- Sr16Ge15NbO48 [Fm-3m]: r2SCANh net magnetic moment μ 0.00 μB per atom
- triclinic Na4BaTi2Si10B2O30 [P-1]: r2SCAN E_form -2.97 eV/atom